crystal & symmetry & theory & formation energy from the elements [eV/atom] \\
\hline
Ag$_3$Na$_3$Sb$_2$ & R$\bar{3}$m, rhombohedral & HSE06 & -0.32 \\